reaction Ir(C2H4)2(Cp)* → Ir(cyclo[CCHCHCHCH])(C2H4)2* + H* on Ir(111) precovered with 1.2 (Cp) per nm², simulation cell of 1.61 nm² in the surface plane by r2SCAN+rVV10//rev-vdW-DF2 (remark: the same calculation in rev-vdW-DF2 missed its lab check on clean surfaces' barriers) => Ea from the adsorbed reactant 0.17 eV
the reaction CH3OH* → CH2OH* + H* on Mo(110) precovered with 2.3 (EtCp) per nm², 1.75 nm² cell by optB88-vdW//rev-vdW-DF2 (remark: the same calculation in rev-vdW-DF2 missed its lab check on clean surfaces' barriers) => Ea from the adsorbed reactant 0.81 eV, Ea of the reverse step, with the products adsorbed apart as the reference 1.27 eV
reaction Rh(MeCp)(chd)* → Rh(chd)* + (MeCp)* on Rh(111) precovered with 10.2 H per nm², 1.57 nm² cell, chd: 1,3-cyclohexadiene by r2SCAN+rVV10//rev-vdW-DF2 (remark: the same calculation in rev-vdW-DF2 missed its lab check on clean surfaces' barriers; the path may rise further; only an estimate, as no saddle converged; the slab's lower magnetic state isn't used) => Ea from the adsorbed reactant 0.51 eV
CH3CH(CH3)OH* dissociating to CH3CH(CH2)OH* + H* on Ru(0001) at 1.9 chd/nm², 1.59 nm² cell, chd: 1,3-cyclohexadiene by rev-vdW-DF2 (remark: this method missed its lab check on clean surfaces' barriers) => Ea from the adsorbed reactant 0.77 eV